PBEsol run on cubic SrTiO3, neutral Ti vacancy defect, 40-atom host supercell, chemical potentials taken from the elemental phases finished: defect formation energy = 15.14 eV
r2SCAN run on YRu2Si2 (space group #139), neutral antisite Y on the Ru sublattice, 25-atom host supercell, chemical potentials taken from the elemental phases finished: defect formation energy = 3.49 eV
PBE run on ordered InP0.4As0.6 (space group #44), neutral In self-interstitial, 30-atom host supercell, chemical potentials taken from the elemental phases (remark: doubtful) finished: defect formation energy = 2.56 eV
PBEsol run on In2AlNAs2 (space group #44), neutral Al vacancy defect, 30-atom host supercell, chemical potentials taken from the elemental phases finished: defect formation energy = 2.52 eV
PBE run on Cd2SiMoO7 (space group #8), neutral O vacancy defect (site 4 of 5), 33-atom host supercell, chemical potentials taken from the elemental phases (remark: doubtful: it includes the strain energy of another functional's geometry) finished: defect formation energy = 5.15 eV
PET-OMat-S (machine-learned potential) run on Bi2O2Se (space group #139), neutral Bi vacancy defect, 25-atom host supercell, chemical potentials taken from the elemental phases finished: defect formation energy = 3.89 eV
SevenNet-l3i5 (machine-learned potential) run on GaScO3 (space group #8), neutral O vacancy defect (next to 1 Ga and 2 Sc), 30-atom host supercell, chemical potentials taken from the elemental phases finished: defect formation energy = 5.69 eV
PBEsol run on Al2CS (space group R-3m), neutral S vacancy, 28-atom cell, from the pure elements finished: defect formation energy = 2.26 eV
MACE-MPA-0 (machine-learned potential) run on ordered Ge0.3Si0.7 (space group #1), neutral H interstitial, 30-atom supercell, Ge-rich conditions finished: defect formation energy = 1.02 eV
PBEsol+D3(BJ) run on Li2MgPb (space group #225), neutral Li vacancy defect, 32-atom host supercell, chemical potentials taken from the elemental phases (remark: doubtful: it includes the strain energy of another functional's geometry) finished: defect formation energy = 0.98 eV
PBEsol run on spinel MgGa2O4 (space group #227), neutral O self-interstitial, 28-atom host supercell, chemical potentials taken from the elemental phases finished: defect formation energy = 2.08 eV
r2SCAN run on HfZrTiN3 (space group P3m1), neutral Zr vacancy, 24-atom cell, from the pure elements finished: defect formation energy = 2.39 eV